First-principles data

Q: What does r²SCAN+rVV10//rev-vdW-DF2 give for HI* on ScSi(010) (Sc/Si termination, cell with c < a < b) (remark: the same calculation in rev-vdW-DF2 missed its lab check on binding energies)?
A: The harmonic Gibbs free energy of adsorption at 10 Pa and 200 °C is 0.37 eV, the harmonic Gibbs free energy of adsorption at 10 Pa and 300 °C is 0.58 eV and the harmonic Gibbs free energy of adsorption at 10 Pa and 400 °C is 0.80 eV.

Task: estimate the rev-vdW-DF2 result for BH2OC(CH3)(CHC(CH3)(O)) adsorbed on the Mo (110) facet (remark: this method missed its lab check on binding energies).
Answer: harmonic Gibbs free energy of adsorption at 10 Pa and 200 °C -1.99 eV, harmonic Gibbs free energy of adsorption at 10 Pa and 300 °C -1.66 eV and harmonic Gibbs free energy of adsorption at 10 Pa and 400 °C -1.34 eV

Q: What does RPBE//rev-vdW-DF2 give for atomic I adsorbed on Al/Ir-terminated IrAl(110) (remark: the same calculation in rev-vdW-DF2 missed its lab check on binding energies)?
A: The harmonic Gibbs free energy of adsorption at 10 Pa and 200 °C is -1.34 eV, the harmonic Gibbs free energy of adsorption at 10 Pa and 300 °C is -1.14 eV and the harmonic Gibbs free energy of adsorption at 10 Pa and 400 °C is -0.93 eV.

Task: estimate the rev-vdW-DF2 result for CH2NH on Si-terminated TiSi(210) (b < c < a setting) (remark: this method missed its lab check on binding energies).
Answer: harmonic Gibbs free energy of adsorption at 10 Pa and 200 °C -0.35 eV, harmonic Gibbs free energy of adsorption at 10 Pa and 300 °C -0.07 eV and harmonic Gibbs free energy of adsorption at 10 Pa and 400 °C 0.20 eV

Task: estimate the rev-vdW-DF2 result for HI adsorbed on Si-terminated CoSi2(111) (remark: this method missed its lab check on binding energies; some starts fell apart, so it may be short-lived).
Answer: harmonic Gibbs free energy of adsorption at 10 Pa and 200 °C 0.75 eV, harmonic Gibbs free energy of adsorption at 10 Pa and 300 °C 0.96 eV and harmonic Gibbs free energy of adsorption at 10 Pa and 400 °C 1.17 eV

Task: estimate the optB88-vdW//rev-vdW-DF2 result for HN(CH3)2 adsorbed on Ni(111) (remark: the same calculation in rev-vdW-DF2 missed its lab check on binding energies).
Answer: harmonic Gibbs free energy of adsorption at 10 Pa and 200 °C 0.05 eV, harmonic Gibbs free energy of adsorption at 10 Pa and 300 °C 0.30 eV and harmonic Gibbs free energy of adsorption at 10 Pa and 400 °C 0.56 eV

Q: What does RPBE//rev-vdW-DF2 give for AlH3 on Al/Ni-terminated NiAl(110) (remark: the same calculation in rev-vdW-DF2 missed its lab check on binding energies)?
A: The harmonic Gibbs free energy of adsorption at 10 Pa and 200 °C is -0.39 eV, the harmonic Gibbs free energy of adsorption at 10 Pa and 300 °C is -0.14 eV and the harmonic Gibbs free energy of adsorption at 10 Pa and 400 °C is 0.10 eV.

Q: What does rev-vdW-DF2 give for adsorbed PtO2 on Pt(111) (remark: this method missed its lab check on binding energies)?
A: The harmonic Gibbs free energy of adsorption at 10 Pa and 200 °C is -1.69 eV, the harmonic Gibbs free energy of adsorption at 10 Pa and 300 °C is -1.42 eV and the harmonic Gibbs free energy of adsorption at 10 Pa and 400 °C is -1.16 eV.

Q: What does r²SCAN+rVV10//rev-vdW-DF2 give for cyclo[CH2CH2CH2CH2CHCH] adsorbed on Si-terminated C49-TiSi2(021) (axes a < c < b) (remark: the same calculation in rev-vdW-DF2 missed its lab check on binding energies)?
A: The harmonic Gibbs free energy of adsorption at 10 Pa and 200 °C is -0.01 eV, the harmonic Gibbs free energy of adsorption at 10 Pa and 300 °C is 0.27 eV and the harmonic Gibbs free energy of adsorption at 10 Pa and 400 °C is 0.55 eV.

Q: What does optB88-vdW//rev-vdW-DF2 give for Al(N(CH3)2)2Br adsorbed on the Al/Sc-terminated Al3Sc(111) surface (remark: the same calculation in rev-vdW-DF2 missed its lab check on binding energies)?
A: The harmonic Gibbs free energy of adsorption at 10 Pa and 200 °C is -0.68 eV, the harmonic Gibbs free energy of adsorption at 10 Pa and 300 °C is -0.37 eV and the harmonic Gibbs free energy of adsorption at 10 Pa and 400 °C is -0.05 eV.

Q: What does rev-vdW-DF2 give for Ir(CH2CHCH2)3 adsorbed on Si-terminated IrSi(011) (axes b < a < c) (remark: this method missed its lab check on binding energies)?
A: The harmonic Gibbs free energy of adsorption at 10 Pa and 200 °C is -0.79 eV, the harmonic Gibbs free energy of adsorption at 10 Pa and 300 °C is -0.49 eV and the harmonic Gibbs free energy of adsorption at 10 Pa and 400 °C is -0.19 eV.

Q: What does optB88-vdW//rev-vdW-DF2 give for adsorbed BH3 on Ru(0001) (remark: the same calculation in rev-vdW-DF2 missed its lab check on binding energies)?
A: The harmonic Gibbs free energy of adsorption at 10 Pa and 200 °C is -1.58 eV, the harmonic Gibbs free energy of adsorption at 10 Pa and 300 °C is -1.32 eV and the harmonic Gibbs free energy of adsorption at 10 Pa and 400 °C is -1.07 eV.